Calculated properties

r2SCAN run on zinc-blende GaAs (F-43m), Ga on As's site next to Mg on Ga's site, in its lowest form at each charge finished: lowest principal value of the elastic dipole (positive if it expands the crystal) (charge 0) = -0.5 eV, middle principal value of the elastic dipole (positive if it expands the crystal) (charge 0) = 5.5 eV, highest principal value of the elastic dipole (positive if it expands the crystal) (charge 0) = 10.7 eV
ωB97X-D3(BJ) run on gas-phase protolysis WH2Cp2 + CH3CH2OH → WH2(CH3CH2O)Cp + CpH finished: W-O distance (new bond in the first product) = 1.83 Å, W-O Mayer bond order (new bond in the first product) = 1.17, Hirshfeld charge on the W in the first product = 0.31 e, H-C distance (new bond in the second product) = 1.11 Å, H-C Mayer bond order (new bond in the second product) = 0.92
CCSD(T)//ωB97X-D3(BJ) run on vapor-phase conversion of ZrF4 and SiH2I2 into ZrF3I and SiH2FI by exchange of ligands (remark: not checked against measurements) finished: reaction enthalpy at 298 K = -19.3 kJ/mol
r2SCAN on HSE06 geometries run on 4H-SiC (P63mc), vanadium (V, which isn't a vacancy) on Si's site next to a vacancy of C, 4H polytype, charge -2, spin 1/2, on the hexagonal site of C and the quasi-cubic site of Si, about Cs symmetry, nucleus: V with 3 C at 2.12 to 2.26 Å and 3 Si at 2.49 to 2.59 Å, part of the defect and with the most spin (remark: not checked against measurements) finished: quadrupole coupling eQVzz/h of ⁵¹V = 6.15 MHz